(111)-oriented Co2 Zn1 Zr2 surface [P4/mbm, tetragonal] | DFT (r2SCAN) | workfunction: 3.87 eV
Al1 As1 Cd1 Se1 [Pca2<sub>1</sub>, orthorhombic] | DFT (r2SCAN) | shear elastic modulus: 27 GPa | elastic modulus: 70 GPa
(103)-oriented Cd2 Se1 Te1 surface [I-42d, tetragonal] | DFT (r2SCAN) | γ<sub>surf</sub>: 0.45 J m⁻²
NaCl-type mercury polonide | r2SCAN+rVV10 | formation energy from the elements: 0.01 eV/atom
(51-2)-oriented Al2 Pd13 surface [C2/m, monoclinic] | DFT (r2SCAN) | workfunction: 5.03 eV
AgGaCr4S8 [F-43m] | hybrid DFT (HSE06) | calculated minimum direct band gap: 1.81 eV
Hf3 Se4 [P6<sub>3</sub>/m, hexagonal] | DFT (r2SCAN) | net magnetization: 0.00 μB/atom
Fe2 Ni1 Se4 [C2/m, monoclinic] | DFT (r2SCAN) | calculated density: 6.32 g/cm3 | energy of cohesion: 3.74 eV/atom